Calculated properties

## NaMg2Zr2C (space group P-3m1)
DFT (r2SCAN) results
total magnetic moment per atom: 0.00 μ_B/atom

## Pd6GdCa (space group Pmma)
DFT (r2SCAN) results
remark: the magnetic order is undecided
total magnetic moment per atom: 0.89 μ_B/atom

## RhLaGe3 (space group I4mm)
DFT (r2SCAN) results
total magnetic moment per atom: 0.00 μ_B/atom

## titanium nitride fluoride (space group R-3m)
r2SCAN+D4 results
total magnetic moment per atom: 0.00 μ_B/atom

## BaUO4 (space group R-3m)
DFT (r2SCAN) results
total magnetic moment per atom: 0.00 μ_B/atom

## ScBi2O4Br (space group P4/mmm)
DFT (r2SCAN) results
total magnetic moment per atom: 0.00 μ_B/atom

## Zr2Mo3Re (space group R-3m)
DFT-PBE results
total magnetic moment per atom: 0.00 μ_B/atom

## Pd3Ra (space group P-62m)
DFT (r2SCAN) results
total magnetic moment per atom: 0.00 μ_B/atom